Calculated properties

LDA gives CuGaSeTe (space group No. 24) (+1% biaxial strain in the (001) plane) a strain energy per atom of 1.217 meV atom⁻¹ and an avg. in-plane stress (+ = tension) of 0.828 GPa. PET-MAD-S 1.6 (machine-learned potential) predicts that Mo6C5 (space group No. 12) (+1.6% biaxial strain in the (001) plane) has a strain energy per atom of 6.707 meV atom⁻¹ and an avg. in-plane stress (+ = tension) of 5.774 GPa. EAM (force field) gives Ni3Fe (space group No. 166) (+2% uniaxial strain along [11-20]) a strain energy per atom of 2.023 meV atom⁻¹ and a uniaxial tensile stress (negative in compression) of 2.735 GPa. MACE-MPA-0 (machine-learned potential) predicts that SnSi4C (space group No. 8) (-2.25% biaxial strain in the (010) plane, other dimensions held) has a strain energy per atom of 12.73 meV atom⁻¹ and an avg. in-plane stress (+ = tension) of -4.954 GPa. PBE+D3(BJ) predicts that WMo2S6 (space group No. 8) (+1.5% uniaxial strain along [010], other dimensions held) has a strain energy per atom of 2.617 meV atom⁻¹ and a uniaxial tensile stress (negative in compression) of 3.405 GPa. rigid-ion Morse (force field) gives SnGeO4 (space group No. 113) (+2.25% shear strain between [100] and [001]) a strain energy per atom of 2.365 meV atom⁻¹ and a shear stress σs of 3.150 GPa. GGA-PBE gives baddeleyite (ZrO2) (-0.75% biaxial strain in the (001) plane) a strain energy per atom of 1.669 meV atom⁻¹ and an avg. in-plane stress (+ = tension) of -2.737 GPa. PET-OMat-S+D3(BJ) (machine-learned potential) predicts that Ga3AlAs4 (space group No. 38) (-4.5% uniaxial strain along [001], other dimensions held) has a strain energy per atom of 15.06 meV atom⁻¹ and a uniaxial tensile stress (negative in compression) of -4.715 GPa. GGA-PBEsol predicts that Nb2AsP (space group No. 44) (-0.75% uniaxial strain along [001]) has a strain energy per atom of 0.589 meV atom⁻¹ and a uniaxial tensile stress (negative in compression) of -1.444 GPa. SevenNet-l3i5 (machine-learned potential) predicts that ZnSnPAs (space group No. 24) (+0.75% uniaxial strain along [001]) has a strain energy per atom of 0.215 meV atom⁻¹ and a uniaxial tensile stress (negative in compression) of 0.374 GPa. GFN1-xTB (tight binding) predicts that GaAl3As4 (space group No. 164) (-2.4% biaxial strain in the (11-20) plane) (remark: doubtful: it relaxed to a cell whose proportions differ from the given one's by over 8%) has a strain energy per atom of 7.175 meV atom⁻¹ and an avg. in-plane stress (+ = tension) of -2.860 GPa. PET-OMAD-S (machine-learned potential) predicts that Cd3SeTe2 (space group C2) (+3% biaxial strain in the (001) plane, other dimensions held) has a strain energy per atom of 14.94 meV atom⁻¹ and an avg. in-plane stress (+ = tension) of 2.623 GPa.